Computed values

V3Cr2C2N3 (space group R3m, no. 160) by DFT-LDA -> magnetization M 0.43 Bohr magnetons per atom
Sc6Sn2S (space group P-3m1, no. 164) by r²SCAN -> density of states within about 0.2 eV of the Fermi energy 0.931 states/eV per atom
ZnMoN2 (space group P63mc) by DFT-LDA -> density of states within about 0.2 eV of the Fermi energy 0.029 states/eV per atom
Fe3IrSi4 (space group R3, no. 146) by GGA-PBEsol -> calculated energy gap 0.00 eV